crystal & symmetry & system & theory & remark & result \\
\hline
Al-Ta co-doped m-HfO2 (P21/c), 6.25 cat% Al and 6.25 cat% Ta & - & fully relaxed, single Hf28Al2Ta2O64 SQS & LDA & not checked against measurements & energy relative to the polar Pca21 phase -51.8 meV per formula unit \\
Si0.5Ge0.5(100)-(2×1), with one H on each dimer atom & - & C atom (in C4H9O; bonded to 2 H, O and C) of reacted butanal (turned into C4H9O (with H from the slab, on Si)), coverage 0.82 per nm² & r²SCAN ΔSCF on r²SCAN+rVV10 geometries & one random arrangement of the alloy; other products may be lower & core-level C 1s binding energy (from the vacuum level of the adsorbate-free surface, calibrated to one measured line) 290.74 eV \\
clean tungsten (110) surface & - & reaction [C3H7O]* + HfCl4 → Cl* + [C3H7O]HfCl3 at a full inhibitor layer of isopropanol (bound by iPrOH → C3H7O* + ½ H2; 4.0 per nm²), surface cell area 1.48 nm², p = 10 Pa & transition-state theory on optB88-vdW//r²SCAN+rVV10 & not checked against measurements; a higher saddle may lie on the way; an unconfirmed saddle; with estimated vibrations & log10 of the rate constant of the reaction from the adsorbed state in s⁻¹ (250 °C) -0.4 \\
thermal ALD of Al3Sc on Al/Sc-terminated Al3Sc(111) from Sc(acac)3, then Al(CH3)2Cl, then H2 & - & doses: 10 Pa for 2 s then 100 Pa for 10 s then 100 Pa for 10 s, with 5 s purges, acac: acetylacetonate & a mean-field microkinetic model on optB88-vdW//rev-vdW-DF2 (worse than guessing on published processes) & this model missed its lab check; the model has no sink for the precursor's carbon, so any that stays limits growth; saturation is unsure, as dense layers rebuild the surface; etching, with solid C favoured; that may be false, as this functional puts deposition too far uphill; the co-reactant alone keeps depositing its own metal; etching may be this functional's error & net Al growth per cycle (400 °C) -3.1 atoms/nm²; net Sc growth per cycle (400 °C) -1.0 atoms/nm² \\
amorphous In-Ga oxide (In:Ga = 3:1) & - & In atom (bonded to 6 O; 2.82 Å from the defect) at interstitial H (charge +1; as a hydroxyl; nearest metals In at 2.6 Å, In at 2.6 Å, Ga at 2.8 Å, In at 2.8 Å and In at 3.2 Å) & r²SCAN & not checked against measurements; a learned potential made the glass; includes a lasting rearrangement of the glass; without the cell's charged background, about 0.2 eV higher per unit of positive charge; with the core hole its sign may differ & initial-state In 1s binding-energy shift (relative to its element's mean in the defect-free film) 0.09 eV; initial-state In 1s binding-energy shift (relative to the same atom without the defect) -0.17 eV \\
amorphous InGaZnO4 with 6.9 OH per nm² & - & N atom (bonded to 3 Si; accepting an H bond from O) of intact adsorbed trisilylamine, coverage 0.86 per nm² & r²SCAN+rVV10 & one small patch, and a learned potential made the glass; the surface is metastable, as it has a lower form; at best metastable, as a reacted form is lower & shortest bond length N-Si 1.72 Å; longest bond length N-Si 1.87 Å; hydrogen-bond length from H to its acceptor (accepted from O) 1.85 Å; height above the adsorbate-free surface's top heavy atom 0.9 Å \\
Al/Ni-terminated NiAl(110): AlH(N(CH3)3)* -> AlH* + N(CH3)3* & - & - & harmonic transition-state theory on optB88-vdW//rev-vdW-DF2 & the same calculation in rev-vdW-DF2 missed its lab check on barriers & log10 of the forward rate constant in s⁻¹ (200 °C) 7.3; log10 of the forward rate constant in s⁻¹ (300 °C) 8.4; log10 of the forward rate constant in s⁻¹ (400 °C) 9.1; log10 of the backward rate constant in s⁻¹ (300 °C, per site at unit coverages) 8.6 \\
gas-phase reaction Zn(CF3)Cl → ZnCl + CF3 & - & - & a collision-limit estimate on CCSD(T)//PBE0-D3(BJ) & not checked against measurements & log10 of an upper bound on the high-pressure rate constant in s⁻¹ (200 °C) -15.6; log10 of an upper bound on the high-pressure rate constant in s⁻¹ (300 °C) -9.7; log10 of an upper bound on the high-pressure rate constant in s⁻¹ (400 °C) -5.6 \\
HF2⁻ attack on a Si(OH)3-OSi(OH)3 cluster representing SiO2 with Si–O bond rupture in aqueous medium & - & no further explicit waters, etchant at 1 mol/L, associative path & PBE0-D3(BJ)/SMD//B3LYP-D4 & this method missed its lab check; the change with temperature is unreliable; with so few waters the separated reactants lie too high, so the etchant seems too reactive & log10 of the Eyring rate per bond in s⁻¹ (80 °C, 1 mol/L of etchant) 5.8 \\
oxygen vacancy in 1:1:4 amorphous In-Ga-Zn oxide (In:Ga:Zn cation ratio) & - & model 1 (156 atoms/cell) & DD-PBE0 + transition-state theory with r²SCAN prefactors & a learned potential made the glass; not checked against measurements & activation energy of the defect's diffusivity (charge +2, 100 to 400 °C) 1.72 eV; log10 of the diffusivity's Arrhenius prefactor in cm²/s (charge +2, 100 to 400 °C) -1.5 \\
zinc monoxide & #186 & wurtzite-type, sheared along [0001] on (10-10) with the remaining stresses relaxed to zero & PBEsol & not checked against measurements; in r2SCAN an instability sets in before the peak & engineering shear strain at the peak stress 33.2 % \\
amorphous SiO2 film surface with an areal OH density of 4.1/nm² & - & MoCl5 adsorbed on a full inhibitor layer of butyltrihydroxysilane (bound by Si(nBu)(OH)3 + H* → SiC4H11O2* + H2O; 2.8 per nm²), A = 1.45 nm² per cell & HSE06-D3(BJ)//r²SCAN+rVV10 & not checked against measurements; one patch of a glass that a learned potential made; the slab has a lower form & molecular adsorption energy (negative if bound) -1.14 eV \\
Ag diffusion along the Σ5 (310)[001] symmetric tilt grain boundary in fcc Au & - & - & r²SCAN & this method missed its lab check; may depend on the cell's width & migration barrier of the pair of substitutional Ag and a vacancy on Au sites (along [1-30]) 0.62 eV; migration barrier of the Ag interstitial or interstitialcy (along [001]) 0.48 eV; migration barrier of the Ag interstitial or interstitialcy (along [1-30]) 0.48 eV \\
Co-doped polar orthorhombic ZrO2 (Pca2₁) with Co on 9.38% of cation sites and charge-compensating vacancies on 4.69% of O sites & - & fully relaxed, single Zr29Co3O61 SQS & PBEsol & not checked against measurements; the gap is narrow, which makes responses unsure & mean optical permittivity 5.61 \\
isolated Li atom dissolved interstitially in an amorphous Si-rich SiN:H dielectric (H atomic fraction 13%) & - & Fermi level in the centre of the gap & r²SCAN+rVV10 on r²SCAN geometries & not checked against measurements; the glass is a bond-switching model & most stable charge state 1 e \\
clean platinum (111) surface & - & full inhibitor layer of (dimethylamino)trimethylsilane (bound by SiMe3(NMe2) → SiC5H14N* + ½ H2), 1.8 molecules per nm² in a 1.67 nm² surface cell & r²SCAN+rVV10 & this method missed its lab check on layers' densities and losses & mean reaction energy per molecule -1.38 eV; reaction energy of putting back the most weakly held molecule -1.21 eV \\